| Crystal | Symmetry | Theory | Remark | ΔHf [eV per atom] |
|---|---|---|---|---|
| PuSi | Pm-3m | GAM | - | -0.15 |
| Pb4N2HCl | R-3m | DFT-PBEsol | - | 0.18 |
| Au2BaSi | R3m | PBEsol+D3(BJ) | doubtful: it includes the strain energy of another functional's geometry | -0.36 |
| GaNaTe2 | I4/mcm | DFT-PBEsol | - | -0.57 |
| CaNa2Se2 | P-3m1 | PET-OMAD-S (machine-learned potential) | - | -1.39 |
| WV3C4 | P4/mmm | mBEEF | - | -0.28 |
| In3BP4 | Amm2 | DFT-HSE06 | doubtful: it includes the strain energy of another functional's geometry | -0.05 |
| ZnAuCsSe2 | Cmme | DFT-HSE06 | - | -0.87 |